Computed values

CuPt$_5$Pd$_4$ (No. 123) by r2SCAN (remark: metallic, and in good metals electrons carry most of the heat) → K/μ 3.52, longitudinal speed of sound 4.32 km s⁻¹, S-wave velocity V$_S$ 1.96 km s⁻¹, average elastic wave velocity v$_m$ 2.21 km s⁻¹, Debye temp. 268 K, theoretical minimum κ$_L$ 0.76 W/m·K
Ga$_2$ZnPdIr$_2$Zr$_3$ (No. 38) by r2SCAN → optical reflectivity R at 450 nm 54 %, optical reflectivity R at 550 nm 53 %, optical reflectivity R at 633 nm 51 %, optical reflectivity R at 650 nm 51 %
Ga$_2$Pt$_2$Ti (No. 59) by r2SCAN → color coordinate L* 78, colour parameter a* -5, b* 3, C* value in CIELAB color space 6
AlRuW (No. 63) by r2SCAN → bulk modulus 246 GPa
Pd$_3$CoCs$_2$F$_{12}$ (No. 2) by r2SCAN+U shifted to the HSE06 gap → calculated onset energy in excess of the band gap E$_g$ 0.10 eV, lowest photon energy with direct absorption coefficient α$_{dir}$ ≥ 10 μm⁻¹ 2.62 eV, optical absorption coefficient for vertical transitions at a wavelength of 589 nm 1.3 per μm, ideal solar cell efficiency for a 0.5 μm thick absorber with direct absorption only 19.8 %
Zn$_5$Cu$_2$La (No. 71) by r2SCAN → bulk modulus 86 GPa
PuMgTlCl$_6$ (No. 163) by r2SCAN+U → formation energy from the elements -2.06 eV atom⁻¹
SnAu$_3$Pd$_{12}$ (No. 123) by r2SCAN → color coordinate L* 83, colour parameter a* 0.00, b* 5, C* value in CIELAB color space 5